{"formula": "Ir2PdPtO8", "sg": "Immm, #71", "xc": "vdW-DF", "remark": "doubtful: the cell and its end members may not have kept one structure", "ΔH_mix relative to IrPdO4 (Cmmm) and IrPtO4 (Cmmm) [meV per atom]": -2.250}